rVV10 gives a 2D sheet of ZrNbTe₄ [C2/m, #12] (1 monolayer) a cleavage energy of 0.48 J/m².